When a Ta_{i} center in 4H-SiC (4H stacking, Q = 0 e, electron spin 1/2, defect symmetry ≈ C_3v) is calculated with hybrid DFT (HSE06), the net spin on all the C atoms is 0.30 electrons, the net spin on all the Si atoms is 0.32 electrons and the net spin on all the Ta atoms is 0.38 electrons.